At the r2SCAN+rVV10 level, the band of the O-H stretch of hydrogen-bonded OH bonded to Si (the higher in wavenumber of 2 such; one mode per cell) at the reacting site before the step O-H* + O-MoCl4* → (O)2MoCl3* + HCl (earlier: MoCl5 binds at O-H and loses Cl as HCl) on amorphous SiO2 slab bearing 4.1 OH per square nanometer of surface (A_cell = 1.5 nm²) (remark: such values missed their lab check in r2SCAN+rVV10; one small patch, and a learned potential made the glass) shows a harmonic frequency of 3691 1/cm and a vibrational wavenumber in the harmonic approximation with hydrogen exchanged for deuterium of 2691 1/cm.
At the HSE level, Mg on Ga's site next to Sn on Ga's site in β-Ga2O3 (C2/m) (in its lowest form at each charge) (remark: the supercell may bias an open shell's anisotropy; not checked against measurements) shows a lowest diagonal component of the elastic dipole tensor in its principal axes, for charge state +1 and a Fermi level at the valence band edge (positive if it swells the crystal) of 8.6 eV, an intermediate principal value of the elastic dipole tensor (positive = expansive) for charge state +1, Fermi level at the VBM of 12.0 eV and an elastic dipole tensor, max. principal value (q = +1, EF at VBM, > 0 for expansion) of 13.9 eV.
According to LAK on r2SCAN geometries, an O atom (bonded to 2 Ga and 1 Zn; 2.94 Å from the defect) at interstitial H (charge -1; as H on metal; nearest metals Ga at 1.5 Å, Ga at 3.3 Å, Zn at 3.3 Å, Ga at 3.3 Å and Ga at 3.4 Å) in non-crystalline Ga-Zn oxide of metal composition Ga:Zn = 2:1 (remark: such values missed their lab check; a learned potential made the glass; usually not the lowest form at this charge; includes a lasting rearrangement of the glass) has a ¹⁷O quadrupolar coupling constant C_Q of 5.32 MHz.
According to r²SCAN, H at an interstitial site in amorphous In-Ga-Sn oxide (In:Ga:Sn = 4:1:1 at. ratio) (sample mean) (remark: a learned potential made the glass; the activation energy is too high, to judge by measurements on In-Ga-Zn oxides) has an Em (long-range, from the deepest site), q = +1 of 1.38 eV.
According to r2SCAN+rVV10, O/Ir(111) with 15.7 O atoms nm⁻² adsorbed on the originally clean surface (A = 0.76 nm² per surface cell) (remark: a rebuilt layer, which a real surface needn't reach; from a provisional projection) has an avg. ICOHP (Ir–Ir back bonds, intact), before modification, surface Ir binding 2 added O of -1.53 eV and a mean ICOHP of the intact Ir–Ir back bonds after modification, for surface Ir bonded to 2 added O of -1.36 eV.
According to r2SCAN+rVV10 with its own Born charges and ε∞, SrTiO3 with the perovskite structure ((111) film at +1% biaxial strain, space group Cc, pseudocubic axes a ≤ b ≤ c, single domain at 0 K and fixed strain) (remark: this method missed its lab check; a very soft mode makes the permittivity uncertain normal to the film; functionals disagree over twofold along one direction; functionals disagree on how polar it is; the cell is polar, so this may be a frozen ferroelectric's response; omits the quantum motion that keeps real SrTiO3 non-polar) has a static permittivity in the b direction of 318.
At the r2SCAN+rVV10 level, a surface W atom (bonded to 10 W, and to 2 C of the adsorbate; 0.2 Å above the adsorbate-free surface's top heavy atom; one of 2 alike) beside intact adsorbed MgCp2 on clean W(110) (coverage 0.88 × 10¹⁴ cm⁻²) (remark: partly dissociated, with a bond stretched by over 18%) shows a length of the shortest tungsten–tungsten bond of 2.72 Å, a largest bond length d(W–W) of 3.23 Å, a shortest W–C bond length to the adsorbate of 2.26 Å and a longest W–C(ads) bond length of 2.51 Å.
According to rev-vdW-DF2//r2SCAN+rVV10, the etch step (*Si)Si(OH)3 + H2O(g) + H2O(g) → *SiH + H2O(g) + Si(OH)4(g) (H2O breaking the last Si-Si back bond, with a second H2O as the proton's relay; once the site has reacted with 2 H2O) on (110)-oriented silicon in which every top surface atom carries one H atom (1.25 nm² slab model) (remark: r2SCAN+rVV10 missed its lab check on barriers; a lower path may exist; in some methods the barrier is that of a needless saddle; may include the relief of strain in an etched pit; the relay never takes the proton) has a reverse activation energy from an intermediate of 3.47 eV.
According to HISS, O vacancy with 2 added F atoms near the amorphous ZrO2/amorphous Al2O3 interface (distance from interface 1 into the amorphous Al2O3: 0.1 Å) (remark: one site in one model; shallow levels aren't counted; a nearby site is lower; a lower state of another sort isn't counted; includes a wider rearrangement of the stack; its depth differs with its charge) has a stable defect charge at EF − EV = 0, with EV that of a-ZrO2 of 2 e and a stable charge q with the Fermi energy at the amorphous ZrO2 conduction-band edge of 0.00 e.
According to harmonic transition-state theory on r2SCAN+rVV10//rev-vdW-DF2, the reaction (Cp)* → cyclo[CCHCHCHCH]* + H* on Si-terminated HfSi(210) (axes b < c < a) (remark: the same calculation in rev-vdW-DF2 missed its lab check on barriers) has a log10 of the forward rate coefficient in s⁻¹ at 200 °C of -1.5, a log10 of the forward rate coefficient in s⁻¹ at 300 °C of 1.0, a log10 of the forward rate coefficient in s⁻¹ at 400 °C of 2.7 and a log10 kb (s⁻¹ per site, unit coverages) at 300 °C of 0.4.
At the rev-vdW-DF2 level, the reaction Ti(CH3CH(CH3)O)2* → Ti(CH3CH(CH3)O)* + CH3CH(CH3)O* on Si/Ti-terminated Ti5Si3(0001) (remark: this method missed its lab check; the program warned about an electronic state; the saddle has no imaginary mode on a rigid slab) shows a forward barrier Ea,fwd, referenced to the adsorbed reactant of 0.68 eV.
According to transition-state theory on RPBE, a Rh monomer at a close-packed step on Ni(100) (remark: the same calculation in r2SCAN+rVV10 missed its lab check on barriers) has a terrace diffusion hop rate per path at 25 °C of 0.012 s⁻¹, a terrace diffusion hop rate per path at 100 °C of 9.4 s⁻¹, a terrace diffusion hop rate per path at 250 °C of 19000 s⁻¹ and a terrace diffusion hop rate per path at 400 °C of 1.2e+06 s⁻¹.
According to r2SCAN with HSE06 band edges, Sb on Ga's site in Ga7AlAs8 (F-43m) (an ordered alloy, on the 4a site with 4 As neighbours at a mean 2.46 Å, in the growth that favours it most, with chemical potentials relative to the elements of 0 eV for Sb and -0.9 eV for Ga) (remark: not checked against measurements) has an energy of formation for net charge +2 with the electron chemical potential at the VBM of 0.15 eV, an energy of formation for net charge +1 with the electron chemical potential at the VBM of 0.86 eV, an energy of formation for net charge 0 with the electron chemical potential at the VBM of 2.02 eV and a formation energy ΔEf with the Fermi level at the center of the bandgap of 1.60 eV.
At the HISS level, a Ge vacancy near the interface of HfO2 on Ge(001) (3.2 Å into the Ge from interface 1, the upper (001) face of Ge against HfO2, at a site bonded to 4 Ge) (remark: one site in one model; includes a wider rearrangement of the stack; not converged with the cell's size; an unsure charge correction; the same calculation in HSE06 missed its lab check) shows a U_eff = E(q+1) + E(q−1) − 2E(q) at q = 0 of -0.61 eV.
At the PBE0-D3(BJ)//ωB97X-D3(BJ) level, the product complex of the gas-phase abstraction Cu(iPr-amd) + NH2 → Cu(CH3CH(CH3)NC(CH3)NC(CH3)CH3) + NH3 (doublet; iPr-amd: N,N'-diisopropylacetamidinate) (remark: not checked against measurements) shows a H_rel (298 K, separated reactants as zero) of -225.1 kJ/mol.
According to detailed balance with unit sticking on rev-vdW-DF2, Al(CH3)2Cp adsorbed on Al/Ru-terminated RuAl(110) (remark: this method missed its lab check on binding energies; an adsorbate's ring lies on the surface, and has nearly left its metal; some starts fell apart, so it may be short-lived) has a log10 k_des (s⁻¹) at 200 °C of -12.0, a log10 k_des (s⁻¹) at 300 °C of -6.3 and a log10 k_des (s⁻¹) at 400 °C of -2.4.
According to optB86b-vdW on r2SCAN geometries, Ir migration by the interstitial mechanism in Ti2AlC (P63/mmc) (remark: not checked against measurements) has an activation energy for migration within the (001) plane of 0.65 eV, an upper bound on the migration barrier for three-dimensional diffusion of 7.28 eV and a transition-state solution energy of Ir, highest saddle, vs. elemental bulk Ir of 0.36 eV.
At the ωB97X-D3(BJ) level, the [Si(OCH3)3(CH2CH2CH3)···Si(OH)(OSiH3)3]‡ transition state on the gas-phase pathway to Si(OH)(OCH3)2(CH2CH2CH3) + Si(OCH3)(OSiH3)3 (singlet path, step 1 of 2; second reactant: a molecular model of a lone silanol; surface modeled: silica) shows an internuclear distance R(Si–O) for the longer bond formed on going from reactants to products of 1.95 Å and a Mayer bond order (MBO) of the longer Si–O bond made in the reaction of 0.61.
According to LAK on r2SCAN geometries, a Ga atom (bonded to 4 O; to 5 O without the defect; 3.59 Å from the defect) at an O vacancy (charge +2; the missing O was bonded to 2 In and 2 Ga; nearest metals Ga at 2.2 Å, Ga at 2.3 Å, In at 2.3 Å, In at 2.4 Å and Ga at 3.6 Å) in non-crystalline In-Ga oxide of metal composition In:Ga = 3:1 (remark: such values missed their lab check; a learned potential made the glass) has a quadrupole interaction constant C_Q of the ⁷¹Ga nucleus of 23.1 MHz.
At the r2SCAN+rVV10 level, the reaction PH3(g) → PH2* + H* (dissociative adsorption; PH2 goes to the Ga atom and H to the N atom) at two top atoms that face each other across a trough (bare Ga and bare N) on adsorbate-free GaN(10-10) (lateral cell area of 1.32 nm²) (remark: this method missed its lab check on barriers) shows an activation energy from the adsorbed state of 0.25 eV, a ΔETS with reactants at infinite separation as reference of -0.79 eV and a ΔE‡_rev of 1.09 eV.
At the harmonic transition-state theory on optB88-vdW//rev-vdW-DF2 level, the surface reaction HCOOH_ads → CHOH_ads + O_ads on Mo(110) with 2.9 × 10¹⁴ cm⁻² of preadsorbed (CH3)3CN (lateral cell area: 1.75 nm²) (remark: the same calculation in rev-vdW-DF2 missed its lab check on clean surfaces' barriers; any barrier to entering the layer is left out) shows a base-10 logarithm of the reaction probability per incident gas molecule at 300 °C, if not blocked by the layer of 0.0.
According to PBEsol ΔSCF on r2SCAN+rVV10 geometries, an S atom (in F2S; bonded to 2 F, and to 3 Co of the surface) of reacted SF4 (split into F2S (on Co) and 2 × F (on Co)) on clean Co(0001) (coverage 1.19 × 10¹⁴ cm⁻²) (remark: its lab check passed, but had no case like this; other products may be lower) has a S 2p3/2 core-level binding energy (CLBE, Fermi-level reference, aligned to one measured peak) of 164.64 eV.
According to binary-encounter-Bethe (BEB) theory on G0W0 levels//ωB97X-D3(BJ), gaseous AlH(OEt) (name: ethoxohydridoaluminium) (remark: not checked against measurements) has an electron kinetic energy at the ionisation cross-section peak (E_peak) of 70 eV.
At the r²SCAN level, the F-43m GaP host with silicon incorporated at 3.12% of the gallium lattice positions (7.7×10²⁰ cm⁻³) (periodic dopants in the neutral charge state, lattice vectors of the r2SCAN-relaxed undoped host, spin-orbit effects omitted) (remark: the same calculation in HSE06 missed its lab check) shows an optical mass for the same number of electrons added to the frozen bands of the undoped host of 0.420 m_0 and a bare plasma frequency ωp of the pristine host under rigid-band n-type doping to the same carrier density of 1.59 eV.